{"formula": "Ru1 Tc1", "sg": "No. 51", "xc": "r²SCAN", "atomic volume [Å³ per atom]": 14}
{"formula": "Ba1 Ge1 Sr1", "sg": "No. 62", "xc": "r²SCAN", "atomic volume [Å³ per atom]": 36}
{"formula": "chrysoberyl-type BeCr2O4", "xc": "r2SCAN+U", "atomic volume [Å³ per atom]": 9}
{"formula": "N6 Sr1", "sg": "No. 70", "xc": "PBE0", "atomic volume [Å³ per atom]": 15}